First-principles data

PET-OMAD-S (machine-learned potential) predicts that PdSe5 (P2/m) has a B0 of 45 GPa.
GGA-PBEsol predicts that tetragonal Ir2InGe (P4/mmm, tetragonal) has a B0 of 212 GPa.
MACE-MPA-0 (machine-learned potential) predicts that monoclinic KAgB2O4 (Cm, monoclinic) has a B0 of 38 GPa.
HISS gives trigonal ordered Cd0.75Zn0.25Te (P3m1, trigonal) a B0 of 44 GPa.
PET-OMAD-S (machine-learned potential) gives monoclinic MgCu2GeTeSe3 (Cm, monoclinic) a B0 of 58 GPa.
HSE06 hybrid DFT predicts that ZnAl2HfN4 (I-42m) has a B0 of 182 GPa.
PET-OMAD-S (machine-learned potential) predicts that trigonal Ti2NbIr9 (P-3m1, trigonal) has a B0 of 295 GPa.
rigid-ion Morse (force field) predicts that orthorhombic CaZn5O6 (C222, orthorhombic) has a B0 of 131 GPa.
MACE-MPA-0 (machine-learned potential) gives Li2AgPS4 (I-42m) a B0 of 32 GPa.
r2SCAN meta-GGA gives rhombohedral SrAg2Ga (R-3m, rhombohedral) a B0 of 47 GPa.
GGA-PBEsol predicts that GaAlSe3 (R3c) has a B0 of 78 GPa.
GGA-PBEsol predicts that rhombohedral Ga4Al2BP7 (R3m, rhombohedral) has a B0 of 91 GPa.